Simulation summary

| crystal | case | method | remark | result |
|---|---|---|---|---|
| F⁻ attack on Si(OH)3-OH with Si–O bond breaking in aqueous medium | 6 further explicit waters, etchant at 1 mol/L, associative path | LC-ωPBE-D3(BJ)/SMD//B3LYP-D4 | this method missed its lab check | activation free energy at 25 °C (largest rise from the reactants or any earlier minimum) 69.9 kJ mol⁻¹; log10 of the reaction rate per bond in 1/s from the Eyring equation at 25 °C with 1 M etchant 0.6 |
| amorphous 1:4:1 indium-gallium-zinc oxide | O atom (of a hydroxyl; neighbours Ga at 1.85 Å (which has 5 O), Zn at 1.94 Å (4 O); H at 0.989 Å; 0.99 Å from the defect) at an O vacancy holding two H (charge +2; as one H on metal and a hydroxyl; the missing O was bonded to 3 Ga and 1 Zn; nearest metals Ga at 1.8 Å, Ga at 2.0 Å, Ga at 2.4 Å, Zn at 2.7 Å and Ga at 3.5 Å) | DFT-r2SCAN | not checked against measurements; a learned potential made the glass; without the cell's charged background, about 0.2 eV higher per unit of positive charge; with the core hole its sign may differ | O 1s XPS binding energy shift (initial-state approximation) referenced to the mean of all O sites in the defect-free film 0.14 eV; defect-induced initial-state shift in the O 1s binding energy of the same atom 0.98 eV |
| 6-atom Al cluster on hydroxylated monoclinic HfO2(-111), with 2.3 terminal OH and 2.3 bridging OH per nm² | unreacted with the surface | HSE06+D3(BJ)//r2SCAN+rVV10 | the same calculation in r2SCAN+rVV10 missed its lab check; rests on an intact structure that is metastable against reacting with the surface; the flat form isn't level | E_upright/heaped − E_flat -0.61 eV |
| a-InGaO (In:Ga = 1:5) | Ga atom (with a share of the trapped electrons; neighbours O at 1.95, 2.04 and 2.15 Å; nearest metal Ga at 2.50 Å; 1.75 Å from the defect) at an O vacancy holding one H (charge -1; as H on metal; the missing O was bonded to 3 Ga; nearest metals Ga at 1.8 Å, Ga at 1.8 Å, Ga at 2.0 Å, Ga at 3.3 Å and Ga at 3.6 Å) | r2SCAN ΔSCF | not checked against measurements; a learned potential made the glass; metals trap two of the electrons, and in HSE06 such forms are almost never as stable as charge +1; without the cell's charged background, about 0.2 eV higher per unit of positive charge | gallium 2p core-level binding energy minus its mean value in the film without defects -0.49 eV |
| the reaction CO* → C* + O* on Mo(110) precovered with 6.2 Br per nm² | 1.12 nm² cell | RPBE//rev-vdW-DF2 | not checked against measurements | reaction energy for separately adsorbed reactants and products -1.09 eV |
| Si-H oxidation in Si(OSiH3)2(SiH3)-H by H2O2 with HCl in water (Si native oxide cluster model) | 3 further explicit waters, etchant at 1 mol/L, its parts already together, one-step oxidation | ωB97M-V/SMD//B3LYP-D4 | this method missed its lab check | activation free energy at 25 °C (largest rise from the reactants or any earlier minimum) 126.1 kJ mol⁻¹; log10(k_Eyring/s⁻¹) per bond at 25 °C with 1 mol/L pre-associated etchant -9.3 |
| the reaction SiH2I2* → SiHI2* + H* on Si-terminated CoSi2(111) precovered with 1.8 PF3 per nm² | 1.12 nm² cell | r2SCAN+rVV10//rev-vdW-DF2 | the same calculation in rev-vdW-DF2 missed its lab check on clean surfaces' barriers; any barrier to entering the layer is left out | TS energy vs. gas-phase reactant -0.19 eV |
| a-GaZnO (Ga:Zn = 2:1) | O atom (bonded to 2 Ga and 1 Zn at 1.84 to 1.93 Å), defect-free, quenched sample 4 | r2SCAN with semicore states | such values missed their lab check; a learned potential made the glass | C_Q (e²qQ/h) of ¹⁷O 5.56 MHz |
| InGaZnO4 in the R3m structure with 11.1% P occupancy of the Zn positions (dopant density 1.4×10²¹ cm⁻³) | crystal with Ga and Zn in separate layers, periodic array of neutral dopants, at the undoped r2SCAN lattice, site symmetry m, no spin-orbit coupling | TASK on r2SCAN geometries | the same calculation in HSE06 missed its lab check; the host is distorted throughout the cell; another form is close in energy, and other methods may prefer it | calculated band gap change of the undoped host at the same electron concentration in a jellium background -0.034 eV; blue shift of the absorption edge of the undoped host at the same electron concentration in jellium 1.243 eV; optical mass of the pristine host at the same free-electron density with compensating jellium 0.473 m₀; unscreened ħω_p (undoped host, same electron count, jellium background) 1.99 eV |
| Si dangling bond (backed by two O and one Si) with added S near the interface of SiO2 on Si(001) (model 2) | 0.9 Å into the amorphous SiO2 from interface 1 | HISS | one site in one model; the defect moves or rebonds away from this site; the site was built around H, so may be tight; a lower structure may be missing; the passivant also bonds to other atoms; includes a wider rearrangement of the stack; its rebonding leaves an atom further out short of a bond; not checked against measurements | binding energy relative to an isolated S atom with the Fermi level at the Si valence band maximum (positive = bound) 1.86 eV |
| chlorinated α-Al2O3 (0001) surface with 5.1 terminal Cl and 5.1 bridging OH per nm² | reaction O-H* + AlMe3 → O-AlMe2* + CH4 (first ligand exchange), 1.37 nm² cell | r2SCAN+rVV10 | - | difference in surface-normal dipole per cell, reacted surface without any gaseous product minus the step's starting surface (positive towards the vacuum) 0.24 e Å |
| free-standing GeO2 in the rutile structure (P42/mnm, (101) slab, thickness = 6 cation layers) | 2×1 cell, with 2 × (O replaced by NH) on each face per 46 Å² cell | r2SCAN+rVV10 | not checked against measurements | mean bond length in cation plane 1 from each surface, averaged over both sides 1.802 Å; mean bond length in cation plane 2 from each surface, averaged over both sides 1.881 Å; mean bond length in cation plane 3 from each surface, averaged over both sides 1.888 Å |